DFT results

When the band of the Al-O stretch of O bonded to three Al and Hf (mixed with the motion of the slab's own bonds; antisymmetric Al-O stretch of O bonded to two Al and Hf; one mode per cell) at the reacting site before the step HfCl3* → HfCl2* + Cl* (earlier: HfCl4 dissociates at its bond to Cl) on pristine α-Al2O3(0001) (A_cell = 1.4 nm²) is calculated with r2SCAN+rVV10 (remark: such values missed their lab check in r2SCAN+rVV10; other bonds also changed, which the equation doesn't show; less sure, as it couples to atoms that were held), the harmonic frequency is 696 cm^-1. We ran PBEsol on the band of the antisymmetric Si-C stretch of CH3 bonded to Si (mixed with the rock of CH3 bonded to Si; 2 modes per cell) at the reacting site after the step N-H* + SiMe3Cl → N-SiMe3* + HCl on (0001) surface of β-Si3N4 bearing 6.0 NH2 and 6.0 NH per square nanometer (A_cell = 1.5 nm²) (remark: such values missed their lab check in r2SCAN+rVV10; the product may have lower forms; less sure, as it couples to atoms that were held) and found that its harmonic vibrational frequency (intensity-weighted average) is 677 cm^-1. When the band of the antisymmetric C-H stretch of CH3 bonded to Si (2 modes per cell) at the reacting site after the step SiH3CH3(g) → SiH3* + CH3* (at the two atoms of one dimer (bare Si and bare Ge)) on H/Si(001)-(2×1) (fully covered apart from the reacting sites) (A_cell = 2.4 nm²) is calculated with rev-vdW-DF2 (remark: the product may have lower forms), the harmonic vibrational frequency (intensity-weighted average) is 3005 cm^-1. We ran r2SCAN+rVV10 on a loss peak (mostly the O-H stretch of weakly hydrogen-bonded OH bonded to Si) in the infrared difference spectrum (after less before, reacting groups only, field normal to the surface, 20 cm-1 line width) of the step O-H* + (O)2MoCl3* → (O)3MoCl2* + HCl (earlier: MoCl5 binds at O-H and loses Cl as HCl, then the grafted group loses Cl as HCl to another O-H) on amorphous SiO2 with a surface OH density of 4.1 nm⁻² (A_cell = 1.5 nm²) (remark: such values missed their lab check in r2SCAN+rVV10; one small patch, and a learned potential made the glass; noisy force constants; the product may have lower forms) and found that its harmonic frequency is 3775 cm^-1. We ran PBEsol on the band of the symmetric Ru-N stretch of N bonded to C and three Ru (mixed with the motion of the slab's own bonds; one mode per cell) at the reacting site after the step NMe2* → NMe* + CH3* (earlier: NMe2 is adsorbed alone) on bare ruthenium (0001) substrate (A_cell = 1.0 nm²) (remark: such values missed their lab check in r2SCAN+rVV10; the product may have lower forms) and found that its harmonic frequency is 418 cm^-1. We ran rev-vdW-DF2 on the band of the bend of OH bonded to two Zr (the higher in wavenumber of 2 such; one mode per cell) at the reacting site before the step O-H* + O-HfCl3* → (O)2HfCl2* + HCl (earlier: HfCl4 binds at O-H and loses Cl as HCl) on hydroxylated m-ZrO2(-111) with 4.5 bridging OH/nm² (A_cell = 1.3 nm²) (remark: such values missed their lab check in r2SCAN+rVV10) and found that its harmonic frequency is 792 cm^-1. We ran r2SCAN+rVV10 on the band of the antisymmetric Pt-C stretch of CH bonded to two C and Pt (mixed with the skeletal bend at CH bonded to two C and Pt; one mode per cell) at the reacting site after the step Pt(MeCp)Me3 → C9H15Pt* + H* (Pt(MeCp)Me3 dissociates at a C-H bond of the ring's methyl) on Ir(111) with fcc-site O at one-quarter-monolayer coverage in a (2×2) arrangement (A_cell = 1.0 nm²) (remark: such values missed their lab check in r2SCAN+rVV10; the product may have lower forms) and found that its harmonic frequency is 301 cm^-1 and its harmonic wavenumber after deuteration (H → D) is 277 cm^-1. When the vacancy-phosphorus pair (V(N)–P(N)) in GaN (charge +1, C1 symmetry, local vibrational mode: the 3rd highest of 3, mainly a stretch of Ga-P, in a phonon gap) is calculated with HSE06 at r2SCAN's lattice (remark: its lab check passed, but had no case like this), the harmonic vibrational frequency is 448 cm^-1. When the carbon-aluminum pair (C(O)–Al(Zr)) in ordered Hf0.5Zr0.5O2 [Pc] (polar orthorhombic phase, Hf and Zr in alternate (001) planes, charge +3, at a 3-fold site of O, C1 symmetry, local vibrational mode: the 2nd highest of 3, an asymmetric O-C-O stretch) is calculated with HSE06 at r2SCAN's lattice (remark: its lab check passed, but had no case like this), the harmonic vibrational frequency is 1332 cm^-1. We ran rev-vdW-DF2 on the band of the symmetric stretch of H bonded to Mo and Si (mixed with the antisymmetric stretch of H bonded to Mo and Si; 2 modes per cell) at the reacting site before the step SiH3* → SiH2* + H* (earlier: SiH4 dissociates at its bond to H) on bare molybdenum (110) substrate (A_cell = 1.1 nm²) (remark: such values missed their lab check in r2SCAN+rVV10) and found that its harmonic vibrational frequency (intensity-weighted average) is 1462 cm^-1. When the fluorine-scandium pair (F(i)–Sc(Si)) in 4H-SiC [P6_3mc] (4H polytype, charge -2, Cs symmetry, local vibrational mode: the 3rd highest of 4, mostly of atoms other than the defect's F, in a phonon gap) is calculated with PBEsol at r2SCAN's lattice (remark: its lab check passed, but had no case like this), the harmonic vibrational frequency is 653 cm^-1. When the band of the skeletal bend at N bonded to two C, Hf and Si (mixed with the skeletal bend at Si bonded to two C, N and O; Hf-O stretch of O bonded to Hf and Si; one mode per cell) at the reacting site after the step O-H* + SiMe2(NMe2)2 → O-SiMe2(NMe2)* + HNMe2 on hydroxylated monoclinic HfO2(-111), with 2.3 terminal OH and 2.3 bridging OH per nm² (1.3 nm² cell) is calculated with rev-vdW-DF2 (remark: such values missed their lab check in r2SCAN+rVV10; the product may have lower forms), the harmonic frequency is 450 cm^-1. We ran r²SCAN on the fluorine-carbon pair (F(i)–C(Ge)) in Ge (at the measured lattice, charge +1, Cs symmetry, local vibrational mode: the 4th highest of 4) and found that its harmonic vibrational frequency is 490 cm^-1 and its harmonic frequency with ¹³C substituted for ¹²C at the defect C atom is 472 cm^-1. When the band of the symmetric Ga-O stretch of OH bonded to Ga and W (mixed with the bend of OH bonded to Ga and W; one mode per cell) at the reacting site after the step O-WF5* + H2O → O-WF4(OH)* + HF (earlier: WF6 binds at O-H and loses F as HF) on amorphous InGaZnO4 with a surface OH density of 6.9 nm⁻² (A_cell = 1.2 nm²) is calculated with r2SCAN+rVV10 (remark: such values missed their lab check in r2SCAN+rVV10; one small patch, and a learned potential made the glass; the product may have lower forms), the harmonic frequency is 627 cm^-1. We ran r2SCAN+rVV10 on the band of the antisymmetric Ti-N stretch of N bonded to Mo and five Ti (mixed with the N-Mo stretch of Mo bonded to Cl, N and two O; the higher in wavenumber of 2 such; one mode per cell) at the reacting site after the step MoO2Cl2 → MoO2Cl* + Cl* on bare TiN(100) surface (A_cell = 1.2 nm²) (remark: such values missed their lab check in r2SCAN+rVV10; the product may have lower forms) and found that its harmonic frequency is 613 cm^-1. We ran PBEsol on the band of the antisymmetric Zn-O stretch of O bonded to Mo and three Zn (the lower in wavenumber of 2 such; one mode per cell) at the reacting site after the step MoO2Cl2 → MoO2Cl* + Cl* on bare wurtzite-type ZnO(10-10) (A_cell = 1.3 nm²) (remark: such values missed their lab check in r2SCAN+rVV10; the product may have lower forms; less sure, as it couples to atoms that were held) and found that its harmonic frequency is 420 cm^-1.